DFT results

Within harmonic transition-state theory on r²SCAN+rVV10//rev-vdW-DF2, the reaction cyclo[C(CH)CCCCHCH]* + O* → cyclo[C(C)CCCCHCH]* + OH* on Ru(10-15) (remark: the same calculation in rev-vdW-DF2 missed its lab check on barriers) is found to have a 200 °C forward rate constant per site at unit coverages, log10(k/s⁻¹) of -3.5, a 300 °C forward rate constant per site at unit coverages, log10(k/s⁻¹) of -0.6, a 400 °C forward rate constant per site at unit coverages, log10(k/s⁻¹) of 1.4 and a log10(k_rev/s⁻¹) at 300 °C, per site at unit coverages of 1.4.